Simulation summary

* low-density a-InGaZnO4 model with ρ = 4.75 g·cm⁻³, H atom (neighbours In at 1.75 Å (which has 4 O), Zn at 1.76 Å (3 O); nearest O at 2.73 and 2.77 Å; H at 2.00 Å) at an O vacancy holding two H (charge 0; as two H on metals; the missing O was bonded to 1 In, 1 Ga and 1 Zn; nearest metals Ga at 2.0 Å, Zn at 2.2 Å, In at 2.2 Å, Ga at 3.0 Å and Zn at 3.7 Å): LAK on r2SCAN geometries (remark: such values missed their lab check, which had only other elements; a learned potential made the glass) ²H quadrupolar coupling constant (C_Q) 0.066 MHz, η (EFG) 0.47